First-principles data

We ran SevenNet-l3i5 (machine-learned potential) on orthorhombic Mn₃VCr₃Ru (Pmmm, No. 47) and found that its G_VRH is 66.82 GPa, its aggregate Young's modulus Y (VRH) is 178.3 GPa, its frequency of the highest optical mode at Γ in the computed cell is 302.1 cm^-1, its ν_VRH is 0.334, its longitudinal acoustic velocity (polycrystalline average) is 5.745 km/s and its v_t (polycrystal) is 2.868 km/s.